Crystal  Case  Functional  Remark  Result
(101)-oriented alpha-cristobalite SiO2 with a silanol number of 4.9 OH/nm2 (all single silanols)  reaction O-H* + WCl6 → O-WCl5* + HCl (first ligand exchange), 1.63 nm² supercell  transition-state theory on rev-vdW-DF2//r²SCAN+rVV10  r2SCAN+rVV10 missed its lab check on barriers; a lower path may exist  log10 of the number of barrier crossings per second per free site from the gas at 1 Torr and 100 °C -5.6; log10 of the number of barrier crossings per second per free site from the gas at 1 Torr and 200 °C -4.4; log10 of the number of barrier crossings per second per free site from the gas at 1 Torr and 300 °C -3.6; log10 of the number of barrier crossings per second per free site from the gas at 1 Torr and 400 °C -2.9; log_10 k(100 °C) for barrier crossing by the adsorbed reactant (k in s⁻¹) 0.5; log_10 k(200 °C) for barrier crossing by the adsorbed reactant (k in s⁻¹) 2.8
LaF3 surface with (0001) orientation  ligand transfer F* + Al(CH3)3 → CH3* + AlF(CH3)2, which hands CH3 to a top La atom (originally bonded to 9 F; already with 1 CH3 in place of as many F), 1.33 nm² surface cell  transition-state theory on RPBE//r²SCAN+rVV10  r2SCAN+rVV10 missed its lab check on barriers; a higher saddle may lie on the way; a lower path may exist  common logarithm of the reaction frequency per free site in s⁻¹ at 150 °C, gas supplied at 1 Torr -19.3; common logarithm of the reaction frequency per free site in s⁻¹ at 250 °C, gas supplied at 1 Torr -15.8; common logarithm of the reaction frequency per free site in s⁻¹ at 350 °C, gas supplied at 1 Torr -13.4
(2×2) reconstruction of clean GaAs(111)A  reaction PH3(g) → PH2* + H* (dissociative adsorption; PH2 goes to the Ga atom and H to the As atom) at two bonded surface atoms (bare Ga and bare As), 1.66 nm² surface cell  transition-state theory on r²SCAN+rVV10  this method missed its lab check on barriers  log10 of the number of barrier crossings per second per free site from the gas at 1 Torr, 400 °C -2.6; log10 of the number of barrier crossings per second per free site from the gas at 1 Torr, 550 °C -1.6; log10 of the number of barrier crossings per second per free site from the gas at 1 Torr, 700 °C -0.9; base-10 logarithm of the rate constant (s⁻¹) at 400 °C, with the adsorbed state as the initial state 3.6; base-10 logarithm of the rate constant (s⁻¹) at 550 °C, with the adsorbed state as the initial state 5.2; base-10 logarithm of the rate constant (s⁻¹) at 700 °C, with the adsorbed state as the initial state 6.3
otherwise H-saturated Ge(001)(2×1)  reaction SiH3Cl(g) → SiH3* + Cl* (dissociative adsorption; SiH3 goes to the Ge atom and Cl to the Sn atom) at the two atoms of one dimer (bare Ge and bare Sn), 2.56 nm² surface cell  transition-state theory on HSE06-D3(BJ)//r²SCAN+rVV10 with a ωB97M-V cluster correction  r2SCAN+rVV10 missed its lab check on barriers; a lower path may exist  log10 of the number of barrier crossings per second per free site from the gas at 1 Torr, 300 °C -0.5; log10 of the number of barrier crossings per second per free site from the gas at 1 Torr, 400 °C -0.1; log10 of the number of barrier crossings per second per free site from the gas at 1 Torr, 500 °C 0.2; base-10 logarithm of the rate constant (s⁻¹) at 300 °C, with the adsorbed state as the initial state 5.2; base-10 logarithm of the rate constant (s⁻¹) at 400 °C, with the adsorbed state as the initial state 6.3; base-10 logarithm of the rate constant (s⁻¹) at 500 °C, with the adsorbed state as the initial state 7.1
Cl-passivated Si(001)-2×1  reaction P(SiH3)3(g) + Cl* → P(SiH3)2* + SiH3Cl(g) (exchange with a surface group; the two bonds swap partners) at a surface Si atom, 2.36 nm² supercell  transition-state theory on HSE06-D3(BJ)//r²SCAN+rVV10 with a ωB97M-V cluster correction  not checked against measurements  log10 of the number of barrier crossings per second per free site from the gas at 1 Torr and 400 °C -9.1; log10 of the number of barrier crossings per second per free site from the gas at 1 Torr and 600 °C -7.2; log10 of the number of barrier crossings per second per free site from the gas at 1 Torr and 800 °C -6.0; log10 of the number of barrier crossings per second per free site from the gas at 1 Torr and 1000 °C -5.2; log_10 k(400 °C) for barrier crossing by the adsorbed reactant (k in s⁻¹) -0.8; log_10 k(600 °C) for barrier crossing by the adsorbed reactant (k in s⁻¹) 1.5
Ge(111):H with one H per top Ge  etch step (*Ge)3Ge(NH2) + HF(g) → (*Ge)2GeF(NH2) + *GeH (HF breaking the Ge-Ge back bond), 1.25 nm² surface cell  transition-state theory on HSE06-D3(BJ)//r²SCAN+rVV10  r2SCAN+rVV10 missed its lab check on barriers; a higher saddle may lie on the way; a lower path may exist  common logarithm of the reaction frequency per free site in s⁻¹ at 25 °C, gas supplied at 1 Torr -27.8; common logarithm of the reaction frequency per free site in s⁻¹ at 250 °C, gas supplied at 1 Torr -14.7; common logarithm of the reaction frequency per free site in s⁻¹ at 600 °C, gas supplied at 1 Torr -7.6; base-10 logarithm of the forward rate constant in s⁻¹ at 25 °C, with the adsorbed state as the initial state -27.5; base-10 logarithm of the forward rate constant in s⁻¹ at 250 °C, with the adsorbed state as the initial state -10.1; base-10 logarithm of the forward rate constant in s⁻¹ at 600 °C, with the adsorbed state as the initial state -0.8
amorphous Si3N4 with 4.3 × 10¹⁴ F/cm² and 4.3 × 10¹⁴ NH/cm²  etch step (*N)3SiF + H(g) → (*N)2SiHF + *N• (H• breaking the Si-N back bond, from the Si side), before the step the site Si has bonds of 1.58 (to F) and 1.73, 1.77 and 1.80 Å (to N), of which the 1.80 Å one breaks, 1.16 nm² slab cell  transition-state theory on r²SCAN+rVV10  this method missed its lab check on barriers; a lower path may exist; its edge-sharing tetrahedra may be unusually reactive; one patch of a glass that a learned potential made; one site of one small amorphous model; semilocal DFT tends to lower or remove radicals' barriers; the surface is metastable, as it has a lower form  decadic logarithm of the barrier-crossing frequency per vacant site in s⁻¹ from the gas at 1 Torr and 25 °C -1.9; decadic logarithm of the barrier-crossing frequency per vacant site in s⁻¹ from the gas at 1 Torr and 250 °C 1.0; decadic logarithm of the barrier-crossing frequency per vacant site in s⁻¹ from the gas at 1 Torr and 600 °C 2.5
bare C-type (bixbyite) Y2O3(111)  etch step *Y + *OH + HBr(g) → *Y-Br + H2O(g) (HBr turning OH into H2O; once the site has reacted with 1 HBr), 1.94 nm² surface cell  transition-state theory on rev-vdW-DF2//r²SCAN+rVV10  not checked against measurements  decadic logarithm of the barrier-crossing frequency per vacant site in s⁻¹ from the gas at 1 Torr and 25 °C -1.1; decadic logarithm of the barrier-crossing frequency per vacant site in s⁻¹ from the gas at 1 Torr and 250 °C 0.5; decadic logarithm of the barrier-crossing frequency per vacant site in s⁻¹ from the gas at 1 Torr and 600 °C 1.4; log10 of the forward rate constant (s⁻¹) at 25 °C, starting from the adsorbed reactant 3.8; log10 of the forward rate constant (s⁻¹) at 250 °C, starting from the adsorbed reactant 7.4; log10 of the forward rate constant (s⁻¹) at 600 °C, starting from the adsorbed reactant 9.3
InP(110) clean surface  reaction N2H4 → NHNH2* + H* (dissociative adsorption), 1.47 nm² surface cell  transition-state theory on r²SCAN+rVV10  this method missed its lab check on barriers  log10 of the number of barrier crossings per second per free site from the gas at 1 Torr, 400 °C 0.5; base-10 logarithm of the rate constant (s⁻¹) at 100 °C, with the adsorbed state as the initial state -6.3; base-10 logarithm of the rate constant (s⁻¹) at 200 °C, with the adsorbed state as the initial state -2.5; base-10 logarithm of the rate constant (s⁻¹) at 300 °C, with the adsorbed state as the initial state 0.0; base-10 logarithm of the rate constant (s⁻¹) at 400 °C, with the adsorbed state as the initial state 1.8
hydroxylated α-Al2O3(0001), with 15.3 bridging OH per nm²  reaction O-ZnEt* + H2O → O-Zn(OH)* + C2H6 (co-reactant's ligand exchange; following O-H* + ZnEt2 → O-ZnEt* + C2H6; the grafted Zn is bonded to one O and two OH of the surface), 1.37 nm² supercell  transition-state theory on r²SCAN+rVV10  this method missed its lab check on barriers; the reference surface relaxed to a lower form  log10 of the number of barrier crossings per second per free site from the gas at 1 Torr and 100 °C -5.6; log10 of the number of barrier crossings per second per free site from the gas at 1 Torr and 200 °C -3.8; log10 of the number of barrier crossings per second per free site from the gas at 1 Torr and 300 °C -2.7; log10 of the number of barrier crossings per second per free site from the gas at 1 Torr and 400 °C -1.8; log_10 k(100 °C) for barrier crossing by the adsorbed reactant (k in s⁻¹) -3.7; log_10 k(200 °C) for barrier crossing by the adsorbed reactant (k in s⁻¹) -0.3
anatase TiO2(001) fluorinated with 4.7 terminal F nm⁻²  etch step HCl(g) → Cl (on 1 Ti) + H (on 1 O), with the surface's Ti-F formed (HCl splitting its H-Cl bond, starting over Ti and O), 1.28 nm² surface cell  transition-state theory on ωB97M-V//r²SCAN+rVV10  not checked against measurements  common logarithm of the reaction frequency per free site in s⁻¹ at 25 °C, gas supplied at 1 Torr 2.6; common logarithm of the reaction frequency per free site in s⁻¹ at 250 °C, gas supplied at 1 Torr 2.8; common logarithm of the reaction frequency per free site in s⁻¹ at 600 °C, gas supplied at 1 Torr 3.1; base-10 logarithm of the forward rate constant in s⁻¹ at 25 °C, with the adsorbed state as the initial state 9.3; base-10 logarithm of the forward rate constant in s⁻¹ at 250 °C, with the adsorbed state as the initial state 10.8
a-Si2N2O (1.7 NH2 nm⁻², 3.4 OH nm⁻², 3.4 NH nm⁻²)  etch step (*NH)(*O)SiF2 + HF(g) → (*NH)SiF3 + *OH (HF breaking the Si-O back bond; once the site has reacted with 1 HF), the Si whose 1.62 Å bond is severed, initially bonded to F (1.58, 1.60 Å), O (1.62 Å) and N (1.68 Å), simulation cell of 1.18 nm²  transition-state theory on r²SCAN+rVV10  this method missed its lab check on barriers; a higher saddle may lie on the way; its edge-sharing tetrahedra may be unusually reactive; one patch of a glass that a learned potential made; one site of one small amorphous model; the surface is metastable, as it has a lower form  decadic logarithm of the barrier-crossing frequency per vacant site in s⁻¹ from the gas at 1 Torr and 250 °C -6.6; decadic logarithm of the barrier-crossing frequency per vacant site in s⁻¹ from the gas at 1 Torr and 600 °C -3.2; log10 of the forward rate constant (s⁻¹) at 25 °C, starting from the adsorbed reactant -19.6; log10 of the forward rate constant (s⁻¹) at 250 °C, starting from the adsorbed reactant -5.9; log10 of the forward rate constant (s⁻¹) at 600 °C, starting from the adsorbed reactant 1.4
clean AlN(11-20) slab  reaction PH3(g) → PH2* + H* (dissociative adsorption; PH2 goes to the Al atom and H to the N atom) at two bonded surface atoms (bare Al and bare N), 1.07 nm² supercell  transition-state theory on r²SCAN+rVV10  this method missed its lab check on barriers  log10 of the number of barrier crossings per second per free site from the gas at 1 Torr and 1100 °C 2.6; log10 of the number of barrier crossings per second per free site from the gas at 1 Torr and 1350 °C 2.8; log10 of the number of barrier crossings per second per free site from the gas at 1 Torr and 1600 °C 2.9; log_10 k(1100 °C) for barrier crossing by the adsorbed reactant (k in s⁻¹) 9.1; log_10 k(1350 °C) for barrier crossing by the adsorbed reactant (k in s⁻¹) 9.7; log_10 k(1600 °C) for barrier crossing by the adsorbed reactant (k in s⁻¹) 10.2
H-passivated 4H-SiC(0001)  reaction SiH4(g) + H* → SiH3* + H2(g) (exchange with a surface group; the molecule's Si atom gives one of its own H atoms to the leaving group, and takes the surface's) at a surface Si atom, 0.98 nm² surface cell  transition-state theory on ωB97M-V//r²SCAN+rVV10  not checked against measurements  log10 of the number of barrier crossings per second per free site from the gas at 1 Torr, 1100 °C -2.1; log10 of the number of barrier crossings per second per free site from the gas at 1 Torr, 1350 °C -0.6; log10 of the number of barrier crossings per second per free site from the gas at 1 Torr, 1600 °C 0.4
bare Ni(111)  etch step CHF3(g) → CHF2 (on 1 Ni) + F (on 3 Ni) (CHF3 breaking its C-F bond), 0.83 nm² cell  transition-state theory on rev-vdW-DF2//r²SCAN+rVV10  not checked against measurements  common logarithm of the reaction frequency per free site in s⁻¹ at 25 °C, gas supplied at 1 Torr -20.6; common logarithm of the reaction frequency per free site in s⁻¹ at 250 °C, gas supplied at 1 Torr -10.2; common logarithm of the reaction frequency per free site in s⁻¹ at 600 °C, gas supplied at 1 Torr -4.5; base-10 logarithm of the forward rate constant in s⁻¹ at 25 °C, with the adsorbed state as the initial state -12.1
bare Si0.5Ge0.5(100), with buckled dimers (p(2×2))  etch step SF6(g) → 2 F (each on 1 Si) + SF4 (on 1 Ge), where the SF4 is held only through its F, with no bond from its S to the surface (SF6 breaking its S-F bond), 1.22 nm² cell  transition-state theory on r²SCAN+rVV10  not checked against measurements; one random arrangement of the alloy  decadic logarithm of the barrier-crossing frequency per vacant site in s⁻¹ from the gas at 1 Torr and 25 °C 0.2; decadic logarithm of the barrier-crossing frequency per vacant site in s⁻¹ from the gas at 1 Torr and 250 °C 1.4; decadic logarithm of the barrier-crossing frequency per vacant site in s⁻¹ from the gas at 1 Torr and 600 °C 2.4; log10 of the forward rate constant (s⁻¹) at 25 °C, starting from the adsorbed reactant 6.5; log10 of the forward rate constant (s⁻¹) at 250 °C, starting from the adsorbed reactant 9.3; log10 of the forward rate constant (s⁻¹) at 600 °C, starting from the adsorbed reactant 10.8